Computed values

With r2SCAN with independent particles and HSE06's gap, at 532 nm, we obtain for Ga2MgGeN4 (I-42m, no. 121) (gap: HSE06, wavelength: 532, thickness: 500) a n at 532 nm (for ħω < direct E_g) of 2.26 and a birefringence Δn at 532 nm for a photon energy below the direct gap of 0.021. Calculations on Mg2SnSe4 (Pnma) (gap: HSE06, wavelength: 532, thickness: 500) with r2SCAN with independent particles and HSE06's gap, at 532 nm yield a n at 532 nm (for ħω < direct E_g) of 2.84 and a birefringence Δn at 532 nm for a photon energy below the direct gap of 0.220.